Simulation summary

a free-standing (100) film of 6 cation layers cut from antipolar orthorhombic (Pbca) ZrO2, indexed on a 10.1 × 5.3 × 5.1 Å cell, at +3% biaxial strain, bare by r²SCAN+rVV10 (remark: not checked against measurements; it may have no barrier to the lower form; only metastable) → mean interplanar spacing of cation planes 1 and 2 over both film surfaces, indexed from each surface inwards 2.185 Å, mean interplanar spacing of cation planes 2 and 3 over both film surfaces, indexed from each surface inwards 2.668 Å, mean interplanar spacing of cation planes 3 and 4 over both film surfaces, indexed from each surface inwards 2.230 Å
c-Si, substitutional platinum atom (Pt(Si)), total magnetic moment 1 μB for q = +1 and 0 μB for q = 0 by hybrid DFT (HSE06) (remark: the spin is unsure; such values missed their lab check) → emission FWHM at 0 K for hole capture in charge state 0 0.11 eV